Crystal	Space group	Method	Remark	Excess enthalpy over a mechanical mixture of P-6 Pd4GeSi and P-6 Pd4ZrSi [meV atom⁻¹]
ZrPd12Ge2Si3	P-6	r2SCAN+rVV10	doubtful: it includes the strain energy of another functional's geometry	0.661